Simulation summary

HSE06 on r2SCAN geometries predicts that an O atom (bonded to 1 In, 1 Ga and 2 Zn; 2.80 Å from the defect) at an O vacancy (charge 0; the missing O was bonded to 2 In and 1 Zn; nearest metals In at 1.6 Å, In at 1.9 Å, Zn at 3.4 Å, Zn at 3.4 Å and Zn at 3.5 Å) in amorphous InGaZnO4 of low density (5.53 g/cm³) (remark: such values missed their lab check; a learned potential made the glass; the sign means little, as η is near 1) has a ¹⁷O NMR quadrupolar coupling parameter C_Q of -2.01 MHz.